Nb2WMoS8 in Cm, -1.5% uniaxial strain along [001] by DFT (LDA) (remark: doubtful) => near-Fermi-level density of states (DOS, window half-width ≈ 0.4 eV) 0.445 states/eV per atom
WTeReO9 in P3m1 by DFT (PBEsol) (remark: doubtful: the average over energy may be far from the value at the Fermi level itself, and can even change the other way) => near-Fermi-level density of states (DOS, window half-width ≈ 0.4 eV) 0.247 states/eV per atom
IrRh2Co9 in P-62m, +2.25% biaxial strain in the (0001) plane by DFT (r2SCAN) (remark: doubtful: the average over energy may be far from the value at the Fermi level itself, and can even change the other way) => near-Fermi-level density of states (DOS, window half-width ≈ 0.4 eV) 0.936 states/eV per atom
MnCoNi2 in Pmmm by DFT (PBEsol) => near-Fermi-level density of states (DOS, window half-width ≈ 0.4 eV) 1.228 states/eV per atom, largest local magnetic moment (spin contribution) 2.801 Bohr magnetons
HfW3C2 in P63/mmc, +1% biaxial strain in the (0001) plane by vdW-DF-cx => near-Fermi-level density of states (DOS, window half-width ≈ 0.4 eV) 0.751 states/eV per atom, E(ε) − E(0) 3.739 meV/atom, mean in-plane stress (negative in compression) 3.893 GPa
MgCo6Sn6 in P6/mmm by DFT (PBEsol) => near-Fermi-level density of states (DOS, window half-width ≈ 0.4 eV) 0.944 states/eV per atom
Ta5Pt3Si8 in Pm by DFT (PBEsol) => near-Fermi-level density of states (DOS, window half-width ≈ 0.4 eV) 0.384 states/eV per atom
WMo6C7 in Cm, +2% biaxial strain in the (100) plane by DFT (PBE) => near-Fermi-level density of states (DOS, window half-width ≈ 0.4 eV) 0.236 states/eV per atom, E(ε) − E(0) 18.33 meV/atom, mean in-plane stress (negative in compression) 13.56 GPa